Simulation summary

crystal; space group; method; F a-axis RMS displacement at 298 K [angstrom]; √⟨u_b²⟩ of F at 298 K [angstrom]; rms vibrational amplitude of fluorine in the c direction at 298 K [angstrom]
Tl₂SbF₅; Cmcm; r2SCAN+rVV10; 0.173; 0.197; 0.178